DFT (PBEsol) run on orthorhombic YSi (Cmcm), V_Si (remark: the same calculation in r2SCAN missed its lab check on diffusion in compounds) finished: effective energy of formation of the defect at 300 °C, stoichiometric crystal = 2.30 eV
DFT (r2SCAN) run on tetragonal NbAl₃ (I4/mmm), V_Al, D0_22 structure (remark: this method missed its lab check on diffusion in compounds) finished: effective energy of formation of the defect at 300 °C, stoichiometric crystal = 2.08 eV
RPBE run on Al adatom on Al-terminated fluorite PtAl2(111), lowest-energy termination, no surface reconstruction (remark: not checked against measurements) finished: effective formation energy at 300 °C relative to the stoichiometric bulk crystal = 0.37 eV
DFT (r2SCAN) run on orthorhombic RhSi (Pnma), Rhᵢ (remark: not checked against measurements) finished: effective energy of formation of the defect at 300 °C, stoichiometric crystal = 3.31 eV
RPBE run on hexagonal YAl₃ (P6₃/mmc), Alᵢ (remark: not checked against measurements) finished: effective energy of formation of the defect at 300 °C, stoichiometric crystal = 3.05 eV
RPBE run on single Si adatom on L12-Ni₃Si(111) with mixed Ni/Si termination, ideal bulk-truncated surface (remark: not checked against measurements; uses lower magnetic states in which it wasn't relaxed) finished: effective formation energy at 300 °C relative to the stoichiometric bulk crystal = 0.81 eV
DFT (r2SCAN) run on the Ni adatom on Ni/Si-terminated δ-Ni2Si(001), ideal cut, lowest-energy termination (remark: not checked against measurements; this ideal face wouldn't be stable in equilibrium) finished: effective formation energy at 300 °C relative to the stoichiometric bulk crystal = -0.16 eV
RPBE run on CuAl (C2/m), Cu vacancy, cell with β = 125° (remark: the same calculation in r2SCAN missed its lab check on diffusion in compounds) finished: effective energy of formation of the defect at 300 °C, stoichiometric crystal = 0.33 eV